[rev-vdW-DF2] WSSe on WSe2 (bilayer, AbA BcB, S-W-Se bottom to top), bottom-up stacking notation, uppercase anions, strained into a commensurate 1×1 cell (remark: not checked against measurements; sensitive to the choice of valence shells): vertical separation between the closest atomic planes of neighboring layers = 3.070 angstrom
[optB86b-vdW] a bilayer of H-WSTe (Te-W-S from the bottom) on WSe2 in AbA BaB stacking, sites lettered from the bottom, anions in capitals, strained to a common lattice (remark: not checked against measurements; sensitive to the choice of valence shells): vertical separation between the closest atomic planes of neighboring layers = 3.325 angstrom
[rev-vdW-DF2] two-quintuple-layer α-In2Se3 slab with stacking sequence AcBbA-BcCaB and both tetrahedral sides adjoining the van der Waals gap, ε_xx = ε_yy = -2%, atomic planes listed from the bottom, A/B/C for anions and a/b/c for cations (remark: not checked against measurements; a layer's own planes slip at some shifts, so it may keep its form only by symmetry; sensitive to the choice of valence shells): vertical separation between the closest atomic planes of neighboring layers = 3.080 angstrom
[r²SCAN+rVV10] 2L H-MoTe2 (parallel, AbA BcB), vertical pressure P_z = 4 GPa, site labels in bottom-up order, uppercase anions (remark: not checked against measurements): vertical separation between the closest atomic planes of neighboring layers = 3.136 angstrom, dipole potential step (upper vacuum relative to lower vacuum) = -102.6 mV, rigid-layer shear (C) mode frequency = 23.8 cm⁻¹, interlayer breathing mode frequency in the rigid-layer approximation = 38.7 cm⁻¹, VB splitting at K (top two bands) = 125 meV, difference in mean electrostatic potential at the atomic sites (upper layer minus lower) = -97.4 mV
[DFT (LDA)] a parallel bilayer of SnSe2 on HfSe2 in AbC AbC stacking, sites lettered from the bottom, anions in capitals, strained to a common lattice (remark: not checked against measurements): vertical separation between the closest atomic planes of neighboring layers = 2.860 angstrom, dipole potential step (upper vacuum relative to lower vacuum) = -67.7 mV, rigid-layer shear (C) mode frequency = 16.2 cm⁻¹, interlayer breathing mode frequency in the rigid-layer approximation = 30.7 cm⁻¹
[rev-vdW-DF2] bilayer InSe (parallel, AbbA BccB stacking), vertical pressure P_z = 2 GPa, site labels in bottom-up order, uppercase anions (remark: not checked against measurements; sensitive to the choice of valence shells): vertical separation between the closest atomic planes of neighboring layers = 2.718 angstrom
[r²SCAN+rVV10] an antiparallel bilayer of SnSe2 in AbC AcB stacking, at -4% biaxial strain, sites lettered from the bottom, anions in capitals (remark: not checked against measurements): vertical separation between the closest atomic planes of neighboring layers = 3.203 angstrom, dipole potential step (upper vacuum relative to lower vacuum) = 7.1 mV, rigid-layer shear (C) mode frequency = 14.3 cm⁻¹, interlayer breathing mode frequency in the rigid-layer approximation = 25.9 cm⁻¹, difference in mean electrostatic potential at the atomic sites (upper layer minus lower) = 10.2 mV, Δn_e transferred from the lower to the upper layer = -0.15 ×10¹² cm⁻²
[DFT (LDA)] a parallel bilayer of MoS2 in AbA BcB stacking, under a vertical pressure of 1 GPa, sites lettered from the bottom, anions in capitals (remark: not checked against measurements): vertical separation between the closest atomic planes of neighboring layers = 2.786 angstrom, dipole potential step (upper vacuum relative to lower vacuum) = -101.4 mV, rigid-layer shear (C) mode frequency = 30.0 cm⁻¹, interlayer breathing mode frequency in the rigid-layer approximation = 45.3 cm⁻¹, VB splitting at K (top two bands) = 114 meV, difference in mean electrostatic potential at the atomic sites (upper layer minus lower) = -98.0 mV
[optB86b-vdW] 0°-aligned ZrS2-on-GaSe heterobilayer with AbbA-BcA stacking order, bottom-up stacking notation, uppercase anions, strained into a commensurate 1×1 cell (remark: not checked against measurements; sensitive to the choice of valence shells): vertical separation between the closest atomic planes of neighboring layers = 3.075 angstrom
[DFT (LDA)] 2L ZrSe2 with antiparallel AbC-AcB stacking order, vertical pressure P_z = 2 GPa, site labels in bottom-up order, uppercase anions (remark: not checked against measurements; rough, as the gap is nearly or fully closed): vertical separation between the closest atomic planes of neighboring layers = 2.738 angstrom, dipole potential step (upper vacuum relative to lower vacuum) = 133.4 mV, rigid-layer shear (C) mode frequency = 18.4 cm⁻¹, interlayer breathing mode frequency in the rigid-layer approximation = 47.5 cm⁻¹, difference in mean electrostatic potential at the atomic sites (upper layer minus lower) = 106.9 mV
[rev-vdW-DF2] 0°-aligned PtS2-on-GaS heterobilayer with AbbA-BcA stacking order, bottom-up stacking notation, uppercase anions, strained into a commensurate 1×1 cell (remark: not checked against measurements; sensitive to the choice of valence shells): vertical separation between the closest atomic planes of neighboring layers = 2.963 angstrom
[DFT (LDA)] bilayer of WSSe (S-W-Se from the bottom) on MoSSe (Se-Mo-S from the bottom) in AbA BcB stacking, bottom-up stacking notation, uppercase anions, strained into a commensurate 1×1 cell (remark: not checked against measurements): vertical separation between the closest atomic planes of neighboring layers = 2.871 angstrom, dipole potential step (upper vacuum relative to lower vacuum) = -71.7 mV, rigid-layer shear (C) mode frequency = 20.6 cm⁻¹, interlayer breathing mode frequency in the rigid-layer approximation = 31.6 cm⁻¹
[optB86b-vdW] bilayer GaS (parallel, AbbA BccB stacking), stacking sequence read from the bottom up, capital letters denote anions (remark: not checked against measurements; sensitive to the choice of valence shells): vertical separation between the closest atomic planes of neighboring layers = 3.114 angstrom
[DFT (LDA)] a bilayer of H-MoSTe (Te-Mo-S from the bottom) on MoSe2 in AbA BaB stacking, sites lettered from the bottom, anions in capitals, strained to a common lattice (remark: not checked against measurements): vertical separation between the closest atomic planes of neighboring layers = 3.191 angstrom, dipole potential step (upper vacuum relative to lower vacuum) = -1255.8 mV, rigid-layer shear (C) mode frequency = 22.7 cm⁻¹, interlayer breathing mode frequency in the rigid-layer approximation = 32.3 cm⁻¹
[rev-vdW-DF2] bilayer Ga2S3 in the α-In2Se3 structure with oppositely polarized layers (octahedral sides inward, AbBcA BaCcB stacking), stacking sequence read from the bottom up, capital letters denote anions (remark: not checked against measurements; sensitive to the choice of valence shells): vertical separation between the closest atomic planes of neighboring layers = 3.071 angstrom
[DFT (LDA)] a parallel bilayer of GaSe-type AlS on H-MoTe2 in AbA BccB stacking, sites lettered from the bottom, anions in capitals, strained to a common lattice (remark: not checked against measurements): vertical separation between the closest atomic planes of neighboring layers = 3.218 angstrom, dipole potential step (upper vacuum relative to lower vacuum) = 55.4 mV, rigid-layer shear (C) mode frequency = 20.5 cm⁻¹, interlayer breathing mode frequency in the rigid-layer approximation = 33.1 cm⁻¹
[optB86b-vdW] 0°-aligned ZrSe2-on-GaSe heterobilayer with AbbA-BcA stacking order, bottom-up stacking notation, uppercase anions, strained into a commensurate 1×1 cell (remark: not checked against measurements; sensitive to the choice of valence shells): vertical separation between the closest atomic planes of neighboring layers = 3.093 angstrom
[DFT (LDA)] antiparallel bilayer of WSi2N4 in AbBcBbA BaAcAaB stacking, stacking sequence read from the bottom up, capital letters denote anions (remark: not checked against measurements): vertical separation between the closest atomic planes of neighboring layers = 2.850 angstrom, rigid-layer shear (C) mode frequency = 21.3 cm⁻¹, interlayer breathing mode frequency in the rigid-layer approximation = 26.6 cm⁻¹
[r²SCAN+rVV10] 2L HfS2 with antiparallel AbC-AcB stacking order, vertical pressure P_z = 2 GPa, site labels in bottom-up order, uppercase anions (remark: not checked against measurements): vertical separation between the closest atomic planes of neighboring layers = 2.862 angstrom, dipole potential step (upper vacuum relative to lower vacuum) = 35.5 mV, rigid-layer shear (C) mode frequency = 18.4 cm⁻¹, interlayer breathing mode frequency in the rigid-layer approximation = 43.3 cm⁻¹, difference in mean electrostatic potential at the atomic sites (upper layer minus lower) = 25.0 mV, Δn_e transferred from the lower to the upper layer = -0.85 ×10¹² cm⁻²
[optB86b-vdW] antiparallel bilayer of WSi2N4 on MoSi2N4 in AbBcBbA BaAcAaB stacking, bottom-up stacking notation, uppercase anions, strained into a commensurate 1×1 cell (remark: not checked against measurements; sensitive to the choice of valence shells): vertical separation between the closest atomic planes of neighboring layers = 2.886 angstrom
[r²SCAN+rVV10] a parallel bilayer of PtS2 on HfS2 in AbC AbC stacking, sites lettered from the bottom, anions in capitals, strained to a common lattice (remark: not checked against measurements): vertical separation between the closest atomic planes of neighboring layers = 2.933 angstrom, dipole potential step (upper vacuum relative to lower vacuum) = -97.7 mV, rigid-layer shear (C) mode frequency = 19.0 cm⁻¹, interlayer breathing mode frequency in the rigid-layer approximation = 30.0 cm⁻¹, Δn_e transferred from the lower to the upper layer = 3.44 ×10¹² cm⁻²
[DFT (LDA)] 2L PtS2 with antiparallel AbC-AcB stacking order, ε_xx = ε_yy = +2%, atomic planes listed from the bottom, A/B/C for anions and a/b/c for cations (remark: not checked against measurements): vertical separation between the closest atomic planes of neighboring layers = 2.588 angstrom, dipole potential step (upper vacuum relative to lower vacuum) = 135.3 mV, rigid-layer shear (C) mode frequency = 22.5 cm⁻¹, interlayer breathing mode frequency in the rigid-layer approximation = 35.6 cm⁻¹, difference in mean electrostatic potential at the atomic sites (upper layer minus lower) = 125.9 mV
[optB86b-vdW] 180°-twisted heterobilayer of SnSe2 atop ZrSe2 with the stacking sequence AbC AcB, bottom-up stacking notation, uppercase anions, strained into a commensurate 1×1 cell (remark: not checked against measurements; sensitive to the choice of valence shells): vertical separation between the closest atomic planes of neighboring layers = 2.997 angstrom
[r²SCAN+rVV10] a bilayer of WSSe (Se-W-S from the bottom) on WSSe (S-W-Se from the bottom) in AbA BcB stacking, sites lettered from the bottom, anions in capitals (remark: not checked against measurements): vertical separation between the closest atomic planes of neighboring layers = 3.334 angstrom, dipole potential step (upper vacuum relative to lower vacuum) = -35.5 mV, rigid-layer shear (C) mode frequency = 14.1 cm⁻¹, interlayer breathing mode frequency in the rigid-layer approximation = 25.8 cm⁻¹, VB splitting at K (top two bands) = 44 meV, difference in mean electrostatic potential at the atomic sites (upper layer minus lower) = -34.0 mV